Computed values

r²SCAN gives neutral V_N in hexagonal TaMoN2 (P-6m2, hexagonal) a ΔM_tot per vacancy of 0.00 μB.

r²SCAN+rVV10 gives a neutral N vacancy in CaInN (P4/nmm) a ΔM_tot per vacancy of 0.00 μB.